Calculated properties

r2SCAN and r2SCAN+rVV10 run on ordered W₀.₈₇₅Mo₀.₁₂₅Se₂ in P6̄m2 finished: highest LO frequency of the IR-active modes = 334 cm^-1
r2SCAN+U and HSE06 run on barium iron tantalum oxide (Ba₄FeTaO₈) in Cmmm finished: highest LO frequency of the IR-active modes = 637 cm^-1
r2SCAN run on magnesium zirconium nitride (MgZrN₂) in Pnma finished: highest LO frequency of the IR-active modes = 769 cm^-1
r2SCAN and r2SCAN+rVV10 run on ordered In₀.₈₇₅Al₀.₁₂₅P in F4̄3m finished: highest LO frequency of the IR-active modes = 398 cm^-1
r2SCAN+rVV10 and HSE06 run on potassium manganese telluride (K₆MnTe₄) in P6₃mc finished: highest LO frequency of the IR-active modes = 189 cm^-1
r2SCAN+U and HSE06 run on CoGeF₆ in R3̄ finished: highest LO frequency of the IR-active modes = 691 cm^-1
r2SCAN run on fluoro-tremolite Ca₂Mg₅Si₈O₂₂F₂ finished: highest LO frequency of the IR-active modes = 1177 cm^-1
r2SCAN+U and HSE06 run on yttrium chromium oxide (Y₃CrO₆) in R3̄ finished: highest LO frequency of the IR-active modes = 667 cm^-1